First-principles data

| Crystal | Space group | Functional | Remark | Hole effective mass (harmonic mean over directions) [m0] |
|---|---|---|---|---|
| trigonal Ag$_2$InGaO$_4$ | P$\bar{3}$m1, No. 164 | r²SCAN+D4 | doubtful | 1.234 |